DFT results

crystal & space group & theory & remark & result \\
\hline
HfSiO4 (110) [I41/amd]/AgLaOS (001) [P4/nmm] & - & r2SCAN+rVV10 & - & shortest interatomic distance across the interface 2.23 Å; interface dipole (ID) -0.0475 eV \\
F-43m CdSe(110) on P4/nmm Ba2OTe(001) & - & r2SCAN+rVV10 & - & work of separation W_sep 0.353 J m⁻²; shortest interatomic distance across the interface 2.91 Å; interface dipole (ID) 1.52 eV \\
MoS2/SiH van der Waals heterostructure & - & r2SCAN+rVV10 with HSE06 band edges & this method failed a lab check: barrier for holes & valence band step from the top layer to the bottom layer 0.701 eV \\
Pt (100) [Fm-3m]/Y2GeO5 (20-1) [C2/c] & - & r2SCAN+rVV10 & - & shortest interatomic distance across the interface 2.01 Å; interface dipole (ID) 1.21 eV \\
La (0001) [P63/mmc]/Sb2Te (0001) [P-3m1] & - & r2SCAN+rVV10 & - & work of separation W_sep 1.89 J m⁻²; shortest interatomic distance across the interface 3.00 Å; contact potential across the interface -0.974 eV \\
Bi2Te3 (0001) [R-3m]/CeO2 (111) [Fm-3m] & - & r2SCAN+rVV10 & - & work of separation W_sep 0.309 J m⁻²; shortest interatomic distance across the interface 3.11 Å; interface dipole (ID) -0.0755 eV \\
NbSe2 (0001) [P63/mmc] contact to ZnV2O6 (001) [C2/m], coincidence cell 3 & - & r2SCAN+rVV10 with HSE06 band edges & this method failed a lab check: a barrier's change between two metals on one substrate & electron Schottky barrier 1.86 eV; hole Schottky barrier 1.72 eV \\
CdGeAs2 (100) [I-42d]/LiO (0001) [P63/mmc] interface & - & r2SCAN+rVV10 with HSE06 band edges & - & valence band step from the substrate to the film 0.856 eV; conduction band step from the substrate to the film -3.05 eV \\
Cu4Al & P213 & r2SCAN & - & G-modulus 55 GPa; tensile modulus 148 GPa \\
MgH2 (110) [P42/mnm]/SnS2 (0001) [P-3m1] interface & - & r2SCAN+rVV10 with HSE06 band edges & - & valence band step from the substrate to the film -0.0509 eV; conduction band step from the substrate to the film 2.55 eV \\
Pm-3m ScRh3(100) on Fm-3m Cu(100), fit 2 & - & r2SCAN+rVV10 & - & work of separation W_sep 3.59 J m⁻²; shortest interatomic distance across the interface 2.39 Å; contact potential across the interface 0.395 eV \\
CdTe (110) [F-43m]/InGaAs2 (112) [P-4m2] [zincblende (110)] interface & - & r2SCAN+rVV10 with HSE06 band edges & - & valence band step from the substrate to the film -0.510 eV; conduction band step from the substrate to the film 0.222 eV \\
TbAs (100) [Fm-3m]/PdS (001) [P42/m] & - & r2SCAN+rVV10 & this method failed a lab check: work of separation & work of separation W_sep 1.34 J m⁻² \\
Bi2MgO6 (110) [P42/mnm]/GaP (110) [F-43m] & - & r2SCAN+rVV10 & - & work of separation W_sep 2.22 J m⁻²; shortest interatomic distance across the interface 1.60 Å; interface dipole (ID) 1.71 eV \\
BaSnO3 (100) [Pm-3m]/TiO2 (100) [P42/mnm] & - & r2SCAN+rVV10 & - & work of separation W_sep 1.68 J m⁻²; shortest interatomic distance across the interface 1.84 Å; interface dipole (ID) -2.43 eV \\
1L SnSe2 in contact with NiTe2 & - & r2SCAN+rVV10 & - & unrelaxed W_sep 0.362 J m⁻²; height of the monolayer above the substrate surface 3.01 Å; work function Φ of the contact 4.63 eV; ΔE_vac on adding the sheet 0.556 eV \\
Fm-3m Ar(110) on P42/mnm MgF2(110) & - & r2SCAN+rVV10 & - & work of separation W_sep 0.0809 J m⁻²; shortest interatomic distance across the interface 3.22 Å; interface dipole (ID) -0.0863 eV \\
TiO (201) [C2/m]/ZrB2 (0001) [P6/mmm] & - & r2SCAN+rVV10 & - & work of separation W_sep 4.61 J m⁻²; shortest interatomic distance across the interface 2.20 Å; contact potential across the interface -3.14 eV \\
Pd (111) [Fm-3m]/Bi2Se3 (0001) [R-3m] & - & r2SCAN+rVV10 & this method failed a lab check: work of separation & work of separation W_sep 1.46 J m⁻² \\
Ti3Ge (110) [I-4]/GaSb (110) [F-43m] & - & r2SCAN+rVV10 & - & shortest interatomic distance across the interface 2.60 Å; interface dipole (ID) -0.922 eV \\
WSTe/WSeS van der Waals heterostructure & - & HSE06 with r2SCAN's spin-orbit shift & - & theoretical energy gap of the bottom layer 1.90 eV; theoretical energy gap of the top layer 1.65 eV \\
TiN (100) [Fm-3m] contact to RuAs2 (101) [Pnnm] & - & r2SCAN+rVV10 with HSE06 band edges & this method failed a lab check: a barrier's change between two metals on one substrate & electron Schottky barrier 0.113 eV; hole Schottky barrier 0.885 eV \\
amorphous La0.6Si0.4O1.7 on a GaN substrate & - & r2SCAN & a learned potential made the glass & density ρ of the insulating film 4.93 g/cm^3; insulator ε∞ 3.39 \\
Ag2F (10-10) [P-3m1]/AlAs (110) [F-43m] & - & r2SCAN+rVV10 & - & shortest interatomic distance across the interface 1.75 Å; interface dipole (ID) -0.299 eV \\
CdTe (110)–Zn interface & - & r2SCAN & - & energy per unit interface area 0.407 J m⁻² \\
Fm-3m YP(100) on Fm-3m TiC(100), fit 2 & - & r2SCAN+rVV10 & - & work of separation W_sep 0.926 J m⁻²; shortest interatomic distance across the interface 2.66 Å; contact potential across the interface -0.554 eV \\
MgBr2/SnS2 van der Waals heterostructure & - & r2SCAN+rVV10 with HSE06 band edges & - & conduction band step from the bottom layer to the top layer 2.77 eV \\
HfSe2 (0001) [P-3m1]/Cs2PbCl6 (111) [Fm-3m] interface & - & r2SCAN+rVV10 with HSE06 band edges & - & valence band step from the substrate to the film 2.08 eV; conduction band step from the substrate to the film 0.659 eV \\
BP (111)B [F-43m]/SnSe2 (0001) [P-3m1] interface & - & r2SCAN+rVV10 with HSE06 band edges & - & valence band step from the substrate to the film 0.267 eV; conduction band step from the substrate to the film 0.948 eV \\
TbHg (100) [Pm-3m] contact to BaTe2 (101) [I4/mcm] & - & r2SCAN+rVV10 with HSE06 band edges & this method failed a lab check: a barrier's change between two metals on one substrate; 4f levels left out & electron Schottky barrier 0.187 eV; hole Schottky barrier 0.893 eV \\
HfH2 (101) [I4/mmm]/AgAlTe2 (101) [I-42d], coincidence cell 2 & - & r2SCAN+rVV10 & this method failed a lab check: work of separation & work of separation W_sep 1.06 J m⁻² \\
CuAlO2 (10-10) [P63/mmc]/WSe2 (0001) [P63/mmc] & - & r2SCAN+rVV10 & - & work of separation W_sep 0.394 J m⁻²; shortest interatomic distance across the interface 3.10 Å; interface dipole (ID) -0.0190 eV \\